r²SCAN+rVV10 predicts that the reaction MoOF4 → MoOF3* + F* at a full inhibitor layer of (dimethylamino)trimethylsilane (bound by SiMe3(NMe2) + H* → SiC3H9* + C2H7N; 2.8 per nm²), less one molecule per cell, on amorphous SiO2 with 4.1 OH per nm² (1.45 nm² cell) (remark: an unconfirmed saddle; one patch of a glass that a learned potential made; the slab has a lower form) has a Bader partial charge on the reacting Si atom in the transition-state structure of 3.36 e, a Bader partial charge on the reacting O atom in the transition-state structure of -1.58 e, a Bader partial charge on the reacting Mo atom in the transition-state structure of 3.00 e and a Bader partial charge on the reacting F atom in the transition-state structure of -0.76 e.